1. BeZnSn2As4 (space group I-4), at the lattice parameters of BeCdSn2As4: r²SCAN mean distance to the nearest neighbour 2.443 Å, mean distance from the Zn site to its 4 nearest neighbours 2.505 Å